Simulation summary

1. subsurface interstitial Cl under the Ni/Si-terminated NiSi(111) surface, axes b < a < c, 1.3 Cl atoms/nm², most stable site 2.15 to 4.3 Å deep: rev-vdW-DF2 (remark: a whole plane shifted sideways, so it may depend on the slab's size; metastable, as a structure with a displaced host atom lies over 1 eV lower) frequency ν of the softest of the three localized Cl modes with the host held fixed 127 cm⁻¹, wavenumber ν̃ of the second highest of three localised chlorine vibrations in a static lattice 216 cm⁻¹, largest of the three chlorine vibration frequencies in the rigid-lattice approximation 339 cm⁻¹
2. the transition state for diffusion of Cl into the Al-terminated RuAl(100) surface, 1.4 Cl atoms/nm², between its most stable site up to 2.15 Å deep and that 2.15 to 4.3 Å deep: rev-vdW-DF2 (remark: the saddle leads to a state with a displaced host atom) lower frequency of the two Cl modes orthogonal to the reaction coordinate in a rigid host 351 cm⁻¹, larger of the two chlorine normal-mode frequencies transverse to the reaction path with the host immobilized 369 cm⁻¹
3. Cl(ads) on the (Al,Rh)-terminated (110) face of RhAl, 1.3 Cl atoms/nm², most stable site: rev-vdW-DF2 frequency ν of the softest of the three localized Cl modes with the host held fixed 78 cm⁻¹, wavenumber ν̃ of the second highest of three localised chlorine vibrations in a static lattice 117 cm⁻¹, largest of the three chlorine vibration frequencies in the rigid-lattice approximation 218 cm⁻¹
4. Cl absorbed interstitially just under the Si-terminated (112) surface of WSi2 (tetragonal), 1.2 Cl atoms/nm², most stable site 2.15 to 4.3 Å deep: rev-vdW-DF2 (remark: metastable, as a structure with a displaced host atom lies lower) frequency ν of the softest of the three localized Cl modes with the host held fixed 270 cm⁻¹, wavenumber ν̃ of the second highest of three localised chlorine vibrations in a static lattice 369 cm⁻¹, largest of the three chlorine vibration frequencies in the rigid-lattice approximation 480 cm⁻¹
5. additional Cl atom in a-Ti37Al27C36, in one cell, at the highest saddle of the easiest endless path, with nearby atoms Al 2.13, Al 2.28, Ti 2.35 Å away: DFT (r2SCAN) (remark: a learned potential made the glass; no mode is imaginary here, as the unstable one also moves the host) frequency of the lowest of three localized Cl vibrations with the host held fixed 115 cm⁻¹, frozen-host Cl vibrational frequency ν_2 (second of three in ascending order) 256 cm⁻¹, highest of the three local vibrational mode (LVM) frequencies of Cl in the frozen host 390 cm⁻¹
6. an extra Cl atom in amorphous TaN, in one cell, at the most stable site, with nearby atoms Ta 2.45, Ta 2.53, N 2.58, N 2.74, Ta 2.75, N 2.76, Ta 2.78 Å away: DFT (r2SCAN) (remark: a learned potential made the glass) frequency of the lowest of three localized Cl vibrations with the host held fixed 227 cm⁻¹, frozen-host Cl vibrational frequency ν_2 (second of three in ascending order) 251 cm⁻¹, highest of the three local vibrational mode (LVM) frequencies of Cl in the frozen host 351 cm⁻¹
7. subsurface Cl_i in CoSi2(111) (Si termination), 2.0 Cl atoms/nm², most stable site up to 2.58 Å deep: rev-vdW-DF2 (remark: metastable, as a structure with a displaced host atom lies over 1 eV lower) frequency ν of the softest of the three localized Cl modes with the host held fixed 204 cm⁻¹, wavenumber ν̃ of the second highest of three localised chlorine vibrations in a static lattice 321 cm⁻¹, largest of the three chlorine vibration frequencies in the rigid-lattice approximation 375 cm⁻¹
8. interstitial chlorine just below the silicon-terminated (111) surface of C54-phase TiSi2, axes a < b < c, 1.5 Cl atoms/nm², most stable site 2.15 to 4.3 Å deep: rev-vdW-DF2 (remark: the clean surface is partly reconstructed; metastable, as a structure with a displaced host atom lies over 1 eV lower) frequency ν of the softest of the three localized Cl modes with the host held fixed 211 cm⁻¹, wavenumber ν̃ of the second highest of three localised chlorine vibrations in a static lattice 241 cm⁻¹, largest of the three chlorine vibration frequencies in the rigid-lattice approximation 313 cm⁻¹
9. additional Cl atom in a-Ru50Ta50, in one cell, at the most stable site, with nearby atoms Ru 2.37, Ru 2.48, Ta 2.48, Ru 2.51, Ta 2.62, Ta 2.70 Å away: DFT (r2SCAN) (remark: a learned potential made the glass) frequency of the lowest of three localized Cl vibrations with the host held fixed 195 cm⁻¹, frozen-host Cl vibrational frequency ν_2 (second of three in ascending order) 227 cm⁻¹, highest of the three local vibrational mode (LVM) frequencies of Cl in the frozen host 269 cm⁻¹